PbTb2Te4 (Pnma)
functional: r²SCAN+rVV10
modulus of rigidity: 19 GPa
elastic modulus: 50 GPa

orthorhombic Ti₃AlO (Cmcm)
functional: r2SCAN
modulus of rigidity: 88 GPa
elastic modulus: 223 GPa

tetragonal RhO₂ (P4₂/mnm)
functional: PBEsol
modulus of rigidity: 101 GPa
elastic modulus: 269 GPa

orthorhombic Sm₅In₂Te₂ (Cmce)
functional: r²SCAN+rVV10
modulus of rigidity: 28 GPa
elastic modulus: 73 GPa

orthorhombic Sr₂₃MgHf₄O₃₂ (Cmmm)
functional: r2SCAN
modulus of rigidity: 58 GPa
elastic modulus: 144 GPa

rhombohedral CaHf₄N₅ (R-3m)
functional: r2SCAN
modulus of rigidity: 158 GPa
elastic modulus: 387 GPa

rhombohedral Sc₄Bi₃Se (R-3m)
functional: r2SCAN
modulus of rigidity: 40 GPa
elastic modulus: 100 GPa

FeTe8S7O32 (P1)
functional: r2SCAN
modulus of rigidity: 20 GPa
elastic modulus: 46 GPa

rhombohedral Ni₄Ga₃Ge (R3)
functional: r2SCAN
modulus of rigidity: 75 GPa
elastic modulus: 196 GPa

triclinic Mn₁₆MoSi₁₅O₄₈ (P1)
functional: r²SCAN+U
modulus of rigidity: 46 GPa
elastic modulus: 119 GPa

Ag2CuTaTe4 (P-42m)
functional: r2SCAN
modulus of rigidity: 13 GPa
elastic modulus: 33 GPa

tetragonal NdFe₄B₄ (P4₂/n)
functional: r2SCAN
modulus of rigidity: 112 GPa
elastic modulus: 272 GPa